DFT results

We ran DLPNO-CCSD(T)/CBS//B3LYP-D4 plus ωB97M-V/SMD solvation on the aqueous cleavage of the Si-C bond of Si(OH)3-C2H5 (a cluster model of a low-k film, as made or after a plasma) by OH⁻ (3 additional explicit water molecules, 1 M etchant, associative mechanism) (remark: this method missed its lab check; the change with temperature is unreliable) and found that its log10 of the Eyring rate per bond in s⁻¹ (80 °C, 1 mol/L of etchant) is -9.2.

We ran PBEsol on r2SCAN+rVV10 geometries on a vacuum-separated HfO2 (001) slab containing 6 cation planes and constructed from the non-centrosymmetric orthorhombic structure (space group Pca2_1) (1×2 slab, polar c axis, OH⁻ and H⁺ adsorbed on the positive and negative faces respectively (2 each), 2 Al-for-Hf substitution and 1 O vacancy, counts per 52 Å² cell, dopants mid-slab) (remark: not checked against measurements; the doped film is only metastable; sensitive to the arrangement of H; its sign can depend on which middle layer the dopants took) and found that its change on doping in the vacuum-level step (polarization's positive face minus polarization's negative face) is -0.37 eV.

When the gas-phase dissociative electron attachment e⁻ + AlCl2(NEt2) → AlCl(NEt2)⁻ + Cl is calculated with ωB97M-V//ωB97X-D3(BJ) (remark: not checked against measurements), the thermochemical threshold energy at 0 K is 3.33 eV.

When dissociation of adsorbed cyclo[C(CHCH2)CHCHCHCH] into cyclo[C(CHCH)CHCHCHCH]* and H* on Ir(211) is calculated with harmonic transition-state theory on RPBE//rev-vdW-DF2, the log10 of the forward rate constant in s⁻¹ (200 °C) is 5.0, the log10 of the forward rate constant in s⁻¹ (300 °C) is 6.4, the log10 of the forward rate constant in s⁻¹ (400 °C) is 7.4 and the log10 of the backward rate constant in s⁻¹ (300 °C, per site at unit coverages) is 8.1.

When the reaction Ta-O + H2 → Ta-H + H-O of one molecule with one Ta-O bond in non-crystalline Ta2O5 (for cleavage of one 1.98 Å bond chosen for its low transition- and final-state energies, with attack on Ta bound to 5 O and the leaving O bridging 2 Ta at 105°) is calculated with PBE0-D3(BJ) on r2SCAN+rVV10 geometries (remark: a learned potential made the glass), the theoretical gap of the cell at Γ (before the molecule comes) is 5.48 eV and the theoretical gap of the cell at Γ (with the molecule beside it, before it reacts) is 5.48 eV.

When a surface Mo atom (bonded to 10 Mo, and to S of the adsorbate; level with the adsorbate-free surface's top heavy atom; one of 2 alike) beside the adsorbed product of the step EtSH → SEt* + H* (EtSH dissociates at a bond to H) on bare Mo(110) (coverage 0.89 per nm²) is calculated with PBEsol ΔSCF on r2SCAN+rVV10 geometries (remark: its lab check passed, but had no case like this; the product may have lower forms), the core-level Mo 3d5/2 binding energy (from the Fermi level, calibrated to one measured line) is 227.70 eV and the core-level Mo 3d5/2 binding-energy shift (relative to the substrate's own line) is -0.19 eV.

We ran r²SCAN on the Cu(111)/Rh(111) interface between fcc Cu and fcc Rh (stack order bottom → top, 13:12 coincidence-lattice match, strained by at most 1.1%, twist angle 16° between consecutive crystals' close-packed rows) (remark: an idealized interface) and found that its net Bader charge per area of the lower Cu is 1.2 e/nm² and its net Bader charge per area of the upper Rh is -1.2 e/nm².

When an O atom (bonded to 3 In and 1 Zn; 3.15 Å from the defect) at an O vacancy holding one H (charge +1; as H on metal; the missing O was bonded to 1 In and 3 Zn; nearest metals Zn at 1.8 Å, In at 2.1 Å, Zn at 2.4 Å, Zn at 2.4 Å and In at 3.6 Å) in amorphous In-Ga-Zn oxide (In:Ga:Zn = 5:1:6) is calculated with r²SCAN (remark: such values missed their lab check; a learned potential made the glass), the quadrupole coupling C_Q of ¹⁷O is 2.51 MHz and the field-gradient asymmetry η is 0.33.

When the gas-phase dissociation Hacac → CH3C(OH)CHCO + CH3 (parent molecule: acetylacetone (enol)) is calculated with CCSD(T)//ωB97X-D3(BJ) (remark: not checked against measurements), the bond dissociation energy at 0 K is 3.77 eV.

When Ga occupying a single Si vacancy 1.4 Å below the MnP-type RhSi(011) surface with Si termination (lattice constants ordered b < a < c) is calculated with r2SCAN+rVV10 on rescaled rev-vdW-DF2 geometries (remark: the same calculation in rev-vdW-DF2 missed its lab check on pure metals), the substitution energy (Ga taken from gaseous GaH3 minus 3/2 H2, Si returned to solid Si) is -0.76 eV and the segregation energy (from the like site 4.2 Å deep, negative if this site is favored) is 0.09 eV.

We ran rev-vdW-DF2//r2SCAN+rVV10 on an inhibitor layer of 1,2,4-triazole (bound by triazole + OH* → C2H2N3* + H2O) on amorphous SiO2 with 4.1 OH per nm² (1.45 nm² cell) (remark: r2SCAN+rVV10 missed its lab check on layers' densities and losses; one patch of a glass that a learned potential made; the slab has a lower form; this layer may not form) and found that its reaction energy per added molecule (from 0 to 0.7 per nm²) is 0.05 eV, its reaction energy per added molecule (from 0.7 to 1.4 per nm²) is 0.64 eV, its reaction energy per added molecule (from 1.4 to 2.1 per nm²) is 0.32 eV and its reaction energy per added molecule (from 2.1 to 2.8 per nm²) is 0.64 eV.

When the etch step (*Ge)(*GeH)2GeH + HF(g) → (*Ge)(*GeH)2GeF + H2(g) (HF replacing H) on Ge(110), with one H on each top Ge atom (1.36 nm² cell) is calculated with RPBE//r2SCAN+rVV10 (remark: r2SCAN+rVV10 missed its lab check on barriers), the activation barrier (from the adsorbed state) is 1.52 eV, the transition-state energy (relative to the separated reactants) is 1.51 eV and the reverse barrier (from the adsorbed products) is 1.83 eV.